Crystal & Symmetry & System & Functional & Remark & Result \\
\hline
m-HfO$_{2}$ & - & phosphorus substitutional on oxygen ($\mathrm{P_{O}}$), oxygen site having 3 hafnium neighbours, mean distance 2.08 Å, excess of spin-up over spin-down worth 1 μB at charge +6 and 0 μB at charge +5, charge +5 relaxed to a metastable form & HISS & it has rearranged away from the named sites; one charge is never the lowest (negative U); an unsure charge correction; one vibration describes it poorly; such values missed their lab check & Huang–Rhys factor in charge state +6, starting from the geometry of charge state +5 53; ħω_eff, charge state q = +6, along the +6/+5 configuration coordinate 43 meV; Huang–Rhys factor in charge state +5, starting from the geometry of charge state +6 77; ħω_eff, charge state q = +5, along the +6/+5 configuration coordinate 29 meV; luminescence band width at 0 K for capture of an electron by the defect with charge +6 0.44 eV \\
alpha-quartz SiO$_{2}$ & P3$_{2}$21, No. 154 & sulfur substitutional on oxygen ($\mathrm{S_{O}}$), total magnetization (μB): 0 for q = +2, 1 for q = +1 & r2SCAN meta-GGA & it has rearranged away from the named sites; the same atoms are lower as another defect; one vibration describes it poorly; one charge would lose its carrier to a band; from an extrapolated curve; such values missed their lab check & Huang–Rhys factor in charge state +2, starting from the geometry of charge state +1 30 \\